Simulation summary

formula & symmetry & theory & result \\
\hline
AgY$_{6}$Ge$_{2}$ & P$\bar{6}$2m, No. 189 & DFT-r2SCAN & maximum ρλ over the transport axes 89.5 ×10⁻¹⁶ Ω m²; transport spin polarization P$_{t}$ 32 % \\
Ta6RuRh5 & Immm & DFT-r2SCAN & maximum ρλ over the transport axes 10.3 ×10⁻¹⁶ Ω m² \\
VCuSrTe$_{3}$ & P2$_{1}$/m, No. 11 & r²SCAN+rVV10 & maximum ρλ over the transport axes 153 ×10⁻¹⁶ Ω m²; transport spin polarization P$_{t}$ 37 % \\
Sn$_{2}$AlLa$_{5}$ & I4/mcm, No. 140 & DFT-r2SCAN & maximum ρλ over the transport axes 50.4 ×10⁻¹⁶ Ω m²; transport spin polarization P$_{t}$ 26 % \\
TaVWMo3 & P21/m & DFT-r2SCAN & maximum ρλ over the transport axes 10.0 ×10⁻¹⁶ Ω m² \\
ordered Hf$_{0.5}$Zr$_{0.5}$Ni$_{5}$ & Pmmm, No. 47 & DFT-r2SCAN & maximum ρλ over the transport axes 12.4 ×10⁻¹⁶ Ω m²; transport spin polarization P$_{t}$ 1 % \\
SrLaMg2Ni & P4/mmm & DFT-r2SCAN & maximum ρλ over the transport axes 30.4 ×10⁻¹⁶ Ω m² \\
IrPdAgO$_{4}$ & Imma, No. 74 & DFT-r2SCAN & maximum ρλ over the transport axes 146 ×10⁻¹⁶ Ω m² \\